First-principles data

## clean (111) surface of platinum, surface Pt atom (bonded to H and 9 Pt; 0.1 Å above the adsorbate-free surface's top heavy atom; one of 3 alike) beside the adsorbed product of the step H2O → OH* + H* (H2O dissociates at a bond to H), surface coverage 0.94 nm⁻²
r2SCAN ΔSCF on r2SCAN+rVV10 geometries results
remark: the program warned about the relaxation's electronic state; the product may have lower forms
core-level Pt 4f7/2 binding energy (from the Fermi level, calibrated to one measured line): 70.87 eV
core-level Pt 4f7/2 binding-energy shift (relative to the substrate's own line): -0.20 eV
initial-state part of the Pt 4f7/2 shift (relative to the substrate's own line): -0.41 eV
final-state (screening) part of the Pt 4f7/2 shift (relative to the substrate's own line): 0.21 eV